Simulation summary

Crystal & Symmetry & Case & Method & Remark & Result \\
\hline
monoclinic ZrO$_{2}$ & #14 & interstitial hydrogen adjacent to interstitial fluorine (H$_{i}$–F$_{i}$), in its lowest form at each charge & DFT-HSE06 & not checked against measurements & change in defect formation energy at -1.5% volumetric strain under hydrostatic deformation, charge state 0 82 meV; change in defect formation energy at +1.5% volumetric strain under hydrostatic deformation, charge state 0 -68 meV; formation energy at -2% (001) biaxial strain relative to the unstrained crystal, q = 0 35 meV; formation energy at +2% (001) biaxial strain relative to the unstrained crystal, q = 0 -6 meV; formation energy relative to the unstrained crystal at -1% strain under [100] uniaxial stress, defect charge 0 -27 meV; formation energy relative to the unstrained crystal at +1% strain under [100] uniaxial stress, defect charge 0 22 meV \\
periclase (MgO) & - & palladium incorporated on the magnesium sublattice (Pd$_{Mg}$), in its lowest form at each charge & DFT-HSE06 & the supercell may bias an open shell's anisotropy; not checked against measurements & change in defect formation energy at -1.5% volumetric strain under hydrostatic deformation, charge state +1, Fermi level at the VBM 55 meV; change in defect formation energy at +1.5% volumetric strain under hydrostatic deformation, charge state +1, Fermi level at the VBM -52 meV; change in defect formation energy at -2% biaxial strain in the (001) plane, most favorable orientation, charge state +1, Fermi level at the VBM 37 meV; change in defect formation energy at +2% biaxial strain in the (001) plane, most favorable orientation, charge state +1, Fermi level at the VBM -120 meV; strain-induced shift in formation energy for the lowest-energy defect orientation, uniaxial stress along [110], -1% strain, q = +1, E$_{F}$ = E$_{VBM}$ 26 meV; strain-induced shift in formation energy for the lowest-energy defect orientation, uniaxial stress along [110], +1% strain, q = +1, E$_{F}$ = E$_{VBM}$ 7 meV \\
monoclinic HfO$_{2}$ & - & titanium incorporated on the hafnium sublattice adjacent to nitrogen incorporated on the oxygen sublattice (Ti$_{Hf}$–N$_{O}$), in its lowest form at each charge & DFT-HSE06 & not checked against measurements & change in defect formation energy at -1.5% volumetric strain under hydrostatic deformation, charge state -1, Fermi level at the VBM -49 meV; change in defect formation energy at +1.5% volumetric strain under hydrostatic deformation, charge state -1, Fermi level at the VBM 66 meV; formation enthalpy change of the defect in charge state -1 with -2% equibiaxial strain in the (001) plane, Fermi energy at the valence-band edge -109 meV; formation enthalpy change of the defect in charge state -1 with +2% equibiaxial strain in the (001) plane, Fermi energy at the valence-band edge 122 meV; strain-induced shift in formation energy for charge state q = -1 with E$_{F}$ at the valence band maximum, uniaxial stress along [100], ε = -1% 17 meV; strain-induced shift in formation energy for charge state q = -1 with E$_{F}$ at the valence band maximum, uniaxial stress along [100], ε = +1% -13 meV \\
Si-I & - & interstitial molybdenum (Mo$_{i}$), in its lowest form at each charge & DFT-HSE06 & - & change in defect formation energy at -1.5% volumetric strain under hydrostatic deformation, charge state +1, Fermi level at the VBM 48 meV; change in defect formation energy at +1.5% volumetric strain under hydrostatic deformation, charge state +1, Fermi level at the VBM -44 meV; change in defect formation energy at -2% biaxial strain in the (001) plane, most favorable orientation, charge state +1, Fermi level at the VBM 177 meV; change in defect formation energy at +2% biaxial strain in the (001) plane, most favorable orientation, charge state +1, Fermi level at the VBM 97 meV; strain-induced shift in formation energy for the lowest-energy defect orientation, uniaxial stress along [110], -1% strain, q = +1, E$_{F}$ = E$_{VBM}$ 90 meV; strain-induced shift in formation energy for the lowest-energy defect orientation, uniaxial stress along [110], +1% strain, q = +1, E$_{F}$ = E$_{VBM}$ 19 meV \\
MnP-type NiSi & #62 & platinum incorporated on the nickel sublattice (Pt$_{Ni}$) & DFT-PBEsol & not checked against measurements & hydrostatic strain-induced shift in formation energy at ΔV/V = -1.5% 123 meV; hydrostatic strain-induced shift in formation energy at ΔV/V = +1.5% -115 meV; strain-induced change in formation energy, (001) biaxial strain of -2% 172 meV; strain-induced change in formation energy, (001) biaxial strain of +2% -140 meV; change in defect formation energy at -1% strain under uniaxial stress along [100] 31 meV; change in defect formation energy at +1% strain under uniaxial stress along [100] -28 meV \\
β-SiC & - & silicon interstitial (Si$_{i}$), in its lowest form at each charge & DFT-HSE06 & the spin is unsure; not checked against measurements & change in defect formation energy at -1.5% volumetric strain under hydrostatic deformation, charge state +2, Fermi level at the VBM 182 meV; change in defect formation energy at +1.5% volumetric strain under hydrostatic deformation, charge state +2, Fermi level at the VBM -175 meV; change in defect formation energy at -2% biaxial strain in the (001) plane, most favorable orientation, charge state +2, Fermi level at the VBM 373 meV; change in defect formation energy at +2% biaxial strain in the (001) plane, most favorable orientation, charge state +2, Fermi level at the VBM -70 meV; strain-induced shift in formation energy for the lowest-energy defect orientation, uniaxial stress along [110], -1% strain, q = +2, E$_{F}$ = E$_{VBM}$ 205 meV; strain-induced shift in formation energy for the lowest-energy defect orientation, uniaxial stress along [110], +1% strain, q = +2, E$_{F}$ = E$_{VBM}$ -37 meV \\
diamond-cubic Ge & Fd-3m & As on Ge's site next to interstitial H, in its lowest form at each charge & DFT-HSE06 & - & change in defect formation energy at -1.5% volumetric strain under hydrostatic deformation, charge state 0 42 meV; change in defect formation energy at +1.5% volumetric strain under hydrostatic deformation, charge state 0 -42 meV; change in defect formation energy at -2% biaxial strain in the (001) plane, most favorable orientation, charge state 0 64 meV; change in defect formation energy at +2% biaxial strain in the (001) plane, most favorable orientation, charge state 0 -81 meV; change in defect formation energy at -1% strain under uniaxial stress along [110] for charge state 0, most favorable orientation 3 meV; change in defect formation energy at +1% strain under uniaxial stress along [110] for charge state 0, most favorable orientation -34 meV \\
B2 RuAl & Pm-3m & Sc on Al's site & DFT-PBEsol & not checked against measurements & hydrostatic strain-induced shift in formation energy at ΔV/V = -1.5% 117 meV; hydrostatic strain-induced shift in formation energy at ΔV/V = +1.5% -114 meV; strain-induced change in formation energy, (001) biaxial strain of -2% 171 meV; strain-induced change in formation energy, (001) biaxial strain of +2% -150 meV; change in defect formation energy at -1% strain under uniaxial stress along [100] 28 meV; change in defect formation energy at +1% strain under uniaxial stress along [100] -26 meV \\
B3 AlAs & - & aluminum antisite on the arsenic site (Al$_{As}$), in its lowest form at each charge & DFT-HSE06 & not checked against measurements & change in defect formation energy at -1.5% volumetric strain under hydrostatic deformation, charge state 0 73 meV; change in defect formation energy at +1.5% volumetric strain under hydrostatic deformation, charge state 0 -73 meV; change in defect formation energy at -2% biaxial strain in the (001) plane, most favorable orientation, charge state 0 -51 meV; change in defect formation energy at +2% biaxial strain in the (001) plane, most favorable orientation, charge state 0 -159 meV; change in defect formation energy at -1% strain under uniaxial stress along [110] for charge state 0, most favorable orientation 4 meV; change in defect formation energy at +1% strain under uniaxial stress along [110] for charge state 0, most favorable orientation -66 meV \\
wurtzite AlN & - & tantalum incorporated on the aluminum sublattice (Ta$_{Al}$), in its lowest form at each charge & DFT-HSE06 & not checked against measurements & change in defect formation energy at -1.5% volumetric strain under hydrostatic deformation, charge state +1, Fermi level at the VBM 127 meV; change in defect formation energy at +1.5% volumetric strain under hydrostatic deformation, charge state +1, Fermi level at the VBM -122 meV; formation enthalpy change of the defect in charge state +1 with -2% equibiaxial strain in the (001) plane, Fermi energy at the valence-band edge 231 meV; formation enthalpy change of the defect in charge state +1 with +2% equibiaxial strain in the (001) plane, Fermi energy at the valence-band edge -219 meV; strain-induced shift in formation energy for the lowest-energy defect orientation, uniaxial stress along [100], -1% strain, q = +1, E$_{F}$ = E$_{VBM}$ 19 meV; strain-induced shift in formation energy for the lowest-energy defect orientation, uniaxial stress along [100], +1% strain, q = +1, E$_{F}$ = E$_{VBM}$ -57 meV \\
zinc-blende Si$_{0.5}$Ge$_{0.5}$ & #216 & interstitial cobalt (Co$_{i}$), an ordered alloy, in its lowest form at each charge & DFT-HSE06 & the spin is unsure; not checked against measurements & change in defect formation energy at -1.5% volumetric strain under hydrostatic deformation, charge state 0 43 meV; change in defect formation energy at +1.5% volumetric strain under hydrostatic deformation, charge state 0 -42 meV; formation energy relative to the unstrained crystal at -1% strain under [110] uniaxial stress, defect charge 0 12 meV; formation energy relative to the unstrained crystal at +1% strain under [110] uniaxial stress, defect charge 0 -27 meV \\
beta-Ga2O3 & C2/m & Cr on Ga's site, in its lowest form at each charge & DFT-HSE06 & the supercell may bias an open shell's anisotropy; not checked against measurements & change in defect formation energy at -1.5% volumetric strain under hydrostatic deformation, charge state 0 2 meV; change in defect formation energy at +1.5% volumetric strain under hydrostatic deformation, charge state 0 -2 meV; formation energy at -2% (001) biaxial strain relative to the unstrained crystal, q = 0 0 meV; formation energy at +2% (001) biaxial strain relative to the unstrained crystal, q = 0 -7 meV; formation energy relative to the unstrained crystal at -1% strain under [100] uniaxial stress, defect charge 0 2 meV; formation energy relative to the unstrained crystal at +1% strain under [100] uniaxial stress, defect charge 0 -1 meV \\